r2SCAN on HSE06 geometries gives the vacancy-vacancy pair (VGa–VN) in wurtzite GaN (charge +1, spin 1/2, about C1 symmetry, nucleus: Ga with 4 N at 1.93 to 1.96 Å, 1.93 Å from the atom with the most spin) (remark: the isotropic part lacks core polarization; in a test radical the isotropic part was over 25% off the all-electron value) an isotropic ⁶⁹Ga hyperfine coupling a of -98.4 MHz and an axial ⁶⁹Ga hyperfine coupling b (A∥ = a + 2b) of 1.12 MHz.